TiMnFePt (F-43m) by GGA-PBEsol => net spin moment 1.23 μB/atom
Ti2PdCu2Zn2 (R-3m) by HSE06 => net spin moment 0.18 μB/atom
CoAgCu2(11-20) surface (R3m), 3.9 Å film by GGA-PBEsol => net spin moment 0.44 μB/atom
ZrFe2OsB2 (Cmmm) by MS-B86bl => net spin moment 0.43 μB/atom
Co2Pd3Ni2 (R3m), (11-20) surface, 6.5 Å film by r²SCAN => net spin moment 0.95 μB/atom
FePt4 (I4/m) by HSE06 => net spin moment 1.04 μB/atom
Ir2Co3 (I4/mmm) by GAM => net spin moment 1.15 μB/atom
Mn2Pd3Ag4Au2 (C2/m) by OFR2 => net spin moment 0.79 μB/atom
dysprosium dihydride(110) surface (Fm-3m), 3.7 Å film by mBEEF => net spin moment 1.63 μB/atom
Sr2GdO4 (Pbam) by HSE06 => net spin moment 0.86 μB/atom
La2CoNiO5 (P-1) by N12 => net spin moment 0.23 μB/atom
CoAu5 (P4/mmm) by r²SCAN => net spin moment 0.36 μB/atom
MnAu3, (100) film, about 8 Å thick by WC => net spin moment 1.08 μB/atom
U2Ir2In (P4/mbm) by HISS => net spin moment 0.85 μB/atom
FeAlO4 (I41md), (110) surface, 8.7 Å film by r²SCAN (remark: not the ground state) => net spin moment 0.50 μB/atom
RbHoS2 (R-3m) by HLE16 (remark: not the ground state) => net spin moment 1.00 μB/atom
ZrFeOs2B2 (Cmmm) by WC => net spin moment 0.22 μB/atom
Hf6CuTe2, (10-10)-oriented slab, about 13 Å thick (on the ordered crystal's own axes), with Ti for the outermost Hf by GGA-PBEsol => net spin moment 0.21 μB/atom
CoPtCu4 (P-3m1), (10-10) surface, 6.7 Å film by r²SCAN => net spin moment 0.34 μB/atom
Ru2Si, (010)-oriented slab, about 8 Å thick, with Co for the outermost Ru by GGA-PBEsol => net spin moment 0.32 μB/atom
Mn2Co3Ge (Cmmm) by GGA-PBEsol => net spin moment 1.50 μB/atom
Sc3Ir2Co(10-10) surface (P-3m1), 7.7 Å film by r²SCAN => net spin moment 0.23 μB/atom
Ba2TiSe4, (100)-oriented slab, about 7 Å thick (on the ordered crystal's own axes), with Te for the outermost Se by r²SCAN (remark: doubtful: the smearing may have much effect on the result) => net spin moment 0.00 μB/atom
MnCo3Ni4Al8 (I4/mmm) by rVV10 => net spin moment 0.04 μB/atom